{"compound": "HfTaS2Se2", "space_group": "P2/m", "method": "optB88-vdW+SOC", "calculated E_gap [eV]": 0.00}